DFT results

1. reaction Ru(CH2CHCH2)2(cod)* → Ru(cyclo[CCH2CH2CHCHCH2CH2CH])(CH2CHCH2)2* + H* on Ru(0001) precovered with 7.5 CO per nm², 1.59 nm² cell, cod: 1,5-cyclooctadiene: RPBE//rev-vdW-DF2 (remark: the barrier may be too high, as the path starts above the reactants' lowest state; any barrier to entering the layer is left out) E$_{TS}$ relative to the gas-phase reactant 4.10 eV
2. (CH3)2NNH2(ad) → CH3N(CH2)NH2(ad) + H(ad) on Cp/Rh(111) (Cp precoverage 1.9 × 10¹⁴ cm⁻²), 1.57 nm² cell: optB88-vdW//rev-vdW-DF2 (remark: the same calculation in rev-vdW-DF2 missed its lab check on clean surfaces' barriers; any barrier to entering the layer is left out) E$_{TS}$ relative to the gas-phase reactant -0.51 eV
3. loss of one H atom from adsorbed BH$_{3}$ to the Mo(321) surface, leaving BH$_{2}$* and H*, at a chlorine precoverage of 7.2 atoms per nm², simulation cell of 1.11 nm² in the surface plane: r2SCAN+rVV10//rev-vdW-DF2 (remark: the same calculation in rev-vdW-DF2 missed its lab check on clean surfaces' barriers; the layer rearranges into a higher form than its reference, and a lower one may exist; any barrier to entering the layer is left out) E$_{TS}$ relative to the gas-phase reactant -2.60 eV
4. IrCl(CO)$_{3}$* dissociation to Ir(CO)$_{3}$* + Cl* on NH/Ir(111) with 5.8 NH species/nm², simulation cell of 1.03 nm² in the surface plane: rev-vdW-DF2 (remark: this method missed its lab check on clean surfaces' barriers; the saddle has no imaginary mode on a rigid slab) E$_{TS}$ relative to the gas-phase reactant -2.44 eV, E$_{TS}$(covered) − E$_{TS}$(clean), both relative to the gas phase 0.75 eV